Simulation summary

Q: What does r²SCAN give for Sn2InPd [P21/m]?
A: The In quadrupolar coupling constant CQ (absolute value) is 167 MHz, the highest zero-field quadrupole resonance frequency of the In nuclei is 25.6 MHz, the electric field gradient Vzz at Sn is -5.71 ×10²¹ V/m² and the asymmetry parameter η of the Sn EFG tensor is 0.96.

Q: What does r²SCAN give for In2Ag2Mg2Ba [R-3m]?
A: The In quadrupolar coupling constant CQ (absolute value) is 110 MHz and the highest zero-field quadrupole resonance frequency of the In nuclei is 18.4 MHz.

Task: estimate the r2SCAN+rVV10 result for C18H11BrN3O4Re [P-1].
Answer: Br quadrupolar coupling constant CQ (absolute value) 181 MHz and highest zero-field quadrupole resonance frequency of the Br nuclei 91.5 MHz

Q: What does r2SCAN+rVV10 give for CsCaAsI6 [P312]?
A: The Ca quadrupolar coupling constant CQ (absolute value) is 0.439 MHz, the highest zero-field quadrupole resonance frequency of the Ca nuclei is 0.094 MHz, the electric field gradient Vzz at As is 0.057 ×10²¹ V/m², the asymmetry parameter η of the As EFG tensor is 0.00, the As quadrupolar coupling constant CQ (absolute value) is 0.431 MHz and the highest zero-field quadrupole resonance frequency of the As nuclei is 0.216 MHz.

Q: What does r²SCAN give for CuY2FrS4 [Cmcm]?
A: The Cu quadrupolar coupling constant CQ (absolute value) is 18.0 MHz and the highest zero-field quadrupole resonance frequency of the Cu nuclei is 9.12 MHz.

Q: What does r2SCAN+rVV10 give for TiRb2I4F2 [C2/m]?
A: The Ti quadrupolar coupling constant CQ (absolute value) is 77.6 MHz, the highest zero-field quadrupole resonance frequency of the Ti nuclei is 16.6 MHz, the electric field gradient Vzz at I is 30.8 ×10²¹ V/m², the asymmetry parameter η of the I EFG tensor is 0.20, the I quadrupolar coupling constant CQ (absolute value) is 513 MHz and the highest zero-field quadrupole resonance frequency of the I nuclei is 153 MHz.

Task: estimate the r2SCAN+rVV10 result for Y3Ag3HfSe8 [R-3m].
Answer: Hf quadrupolar coupling constant CQ (absolute value) 26.4 MHz and highest zero-field quadrupole resonance frequency of the Hf nuclei 5.66 MHz

Q: What does r²SCAN give for BaMgAl [I4/mmm]?
A: The Mg quadrupolar coupling constant CQ (absolute value) is 6.71 MHz, the highest zero-field quadrupole resonance frequency of the Mg nuclei is 1.87 MHz, the electric field gradient Vzz at Al is 0.99 ×10²¹ V/m², the asymmetry parameter η of the Al EFG tensor is 0.00, the Al quadrupolar coupling constant CQ (absolute value) is 3.49 MHz and the highest zero-field quadrupole resonance frequency of the Al nuclei is 1.05 MHz.